Within r²SCAN, the (111) surface of HoCu4In (F-43m) (ending in In over Cu) is found to have a WF of 4.68 eV.
The (0001) surface of Zr2V3Ru (P63/mmc) (ending in 3 V over Zr) was studied in r²SCAN, where its WF equals 4.32 eV.
the Ti₂Ni₂Ir₂ZnAl (001) surface (P-4m2) (top layer TiZn, then NiIr) was studied in r²SCAN, where its WF equals 3.99 eV.
the Sr₂Bi₂Ti₂OF₂ (001) surface (I4/mmm) (top layer a half-occupied layer of Sr, then 2 F) was studied in r²SCAN, where its WF equals 2.12 eV.
Within r²SCAN, the Th6Mn23-type Zr₆Fe₂₃ (110) surface (top layer Zr₂Fe₁₁, then 2 Fe) is found to have a WF of 4.22 eV.
Within r²SCAN, the (110) surface of MgPd2PtO6 (Cmmm) (ending in half a plane of O over O and MgPd) is found to have a WF of 6.91 eV.
Within r²SCAN, the (110) surface of LuRh3B (Pm-3m) (ending in half a plane of Rh over LuRhB) is found to have a WF of 4.15 eV.
the CaZn₂ (011) surface (Imma) (top layer Ca, then Zn) was studied in r²SCAN, where its WF equals 2.76 eV.